| formula | space group | system | theory | distance from the Mg atom to its nearest neighbour, S (charge +2) [Å] |
|---|---|---|---|---|
| Ge4SeS3 | P-1, no. 2 | interstitial magnesium atom, an ordered alloy | HSE06 | 2.39 |